isolated system of one neutral krypton atom and one neutral indium atom, lowest electronic state found, relative to the separate atoms by scalar-relativistic ωB97M-V (remark: not checked against measurements) → interatomic potential at 0.3 Å 10506.0 eV, interatomic potential at 0.35 Å 7147.4 eV, interatomic potential at 0.4 Å 5053.5 eV, interatomic potential at 0.45 Å 3559.6 eV, interatomic potential at 0.5 Å 2577.9 eV, interatomic potential at 0.6 Å 1467.2 eV
isolated system of one neutral nickel atom and one neutral lead atom, lowest electronic state found, relative to the separate atoms by scalar-relativistic MP2 (remark: not checked against measurements) → interatomic potential at 0.8 Å 492.0 eV, interatomic potential at 0.9 Å 304.0 eV
H + H system (two neutral atoms in free space), lowest electronic state found, relative to the separate atoms by scalar-relativistic ωB97M-V (remark: not checked against measurements) → interatomic potential at 0.25 Å 15.33 eV, interatomic potential at 0.3 Å 8.102 eV, interatomic potential at 0.35 Å 3.510 eV, interatomic potential at 0.4 Å 0.505 eV, interatomic potential at 0.45 Å -1.487 eV, interatomic potential at 0.5 Å -2.808 eV
isolated system of one neutral sodium atom and one neutral calcium atom, lowest electronic state found, relative to the separate atoms by scalar-relativistic MP2 (remark: not checked against measurements) → interatomic potential at 0.125 Å 11010.7 eV, interatomic potential at 0.15 Å 8048.7 eV, interatomic potential at 0.2 Å 4655.7 eV, interatomic potential at 0.25 Å 2918.0 eV, interatomic potential at 0.3 Å 1961.5 eV, interatomic potential at 0.35 Å 1400.6 eV